Simulation summary

reaction Si2H6* → 2 SiH3* on Co/Si-terminated CoSi(100) precovered with 2.6 acac per nm², 1.56 nm² cell, acac: acetylacetonate by RPBE//rev-vdW-DF2 (remark: the barrier may be too high, as the path starts above the reactants' lowest state) -> E_a,rev (from separately adsorbed products) 0.61 eV, transition-state energy referenced to the vapour-phase reactant 0.93 eV